First-principles data

formula  space group  system  functional  surface energy [J/m²]
CaScPd2  #123  (111) slab  r²SCAN  1.09